First-principles data

monoclinic C16H8O8Th (space group C2/c)
functional: r²SCAN+rVV10
stiffness coefficient c44: 3.4 GPa
stiffness coefficient c55: 14.7 GPa
stiffness coefficient c66: 21.1 GPa
stiffness coefficient c15: 5.4 GPa
stiffness coefficient c25: 0.0 GPa
stiffness coefficient c35: -2.7 GPa

ScZr4Zn (space group C2/c)
functional: DFT-r2SCAN
Sc-3d N(EF) per eV per Sc atom: 0.82
Zr-4d N(EF) per eV per Zr atom: 1.02
Zn-3d N(EF) per eV per Zn atom: 0.020

Y3AlO (space group Cmcm)
functional: DFT-r2SCAN
heat of formation: -1.5 eV per atom

tetragonal AcAmB12 (space group P4/mmm)
functional: DFT-r2SCAN
magnitude of the spin contribution to the americium magnetic moment in the presence of SOC: 6.18 μ_B

Ni5GaBi (space group P4/mmm)
functional: DFT-r2SCAN
electron occupation of the 3d subshell per nickel atom: 8.9
occupied Ni 3d band centre relative to EF: -1.82 eV
electron occupation of the 4s subshell per gallium atom: 1.3
occupied Ga 4s band centre relative to EF: -7.83 eV
electron occupation of the 4p subshell per gallium atom: 2.6
occupied Ga 4p band centre relative to EF: -4.30 eV

monoclinic LaYAc2O6 (space group P2_1/c)
functional: DFT-r2SCAN
main component Vzz of the EFG tensor at Ac: -35.3 ×10²¹ V/m²
ηQ(Ac): 0.72

Lu2Fe2O7 (space group Fd-3m)
functional: r²SCAN+U
closest Fe–O contact distance: 1.94 angstrom
closest Lu–O contact distance: 2.15 angstrom

TiCoNiIn (space group F-43m)
functional: DFT-r2SCAN
heat of formation: -0.3 eV per atom

tetragonal SrAg6Sb2 (space group P4/mmm)
functional: DFT-r2SCAN
R(450 nm): 47 %
R(550 nm): 46 %
R(633 nm): 42 %
R(650 nm): 43 %

monoclinic KPb2CeSe4 (space group P2/m)
functional: r²SCAN+rVV10
magnitude of the spin contribution to the cerium magnetic moment in the presence of SOC: 0.97 μ_B

monoclinic Tl5UTe4 (space group C2/m)
functional: r²SCAN+rVV10
average QTAIM charge of Tl: 0.37 e
average QTAIM charge of U: 1.72 e
average QTAIM charge of Te: -0.90 e

Cu3MnS4 (space group P-43m)
functional: DFT-r2SCAN
average Bader volume per Cu atom: 13.5 Å³
average Bader volume per Mn atom: 9.7 Å³
average Bader volume per S atom: 26.9 Å³